## silicon, Nᵢ defect, charge +1, C2v symmetry, local vibrational mode: the highest of 2, mainly a stretch of Si-N
PBEsol at r2SCAN's lattice results
harmonic vibrational frequency (64-site supercell, single k-point): 844 cm-1

## α-cristobalite SiO2(101) with 4.9 single silanols per nm², band of the Si-O stretch of OH bonded to Hf and Si (mixed with the motion of the slab's own bonds; one mode per cell) at the reacting site after the step Hf-O-H* + HfCl4 → Hf-O-HfCl3* + HCl (earlier: HfCl4 binds at O-H and loses Cl as HCl, then H2O replaces the grafted group's Cl with OH, releasing HCl (three times)), 1.6 nm² cell
DFT-PBEsol results
remark: such values missed their lab check in r2SCAN+rVV10; the product may have lower forms; less sure, as it couples to atoms that were held
harmonic frequency ω: 803 cm-1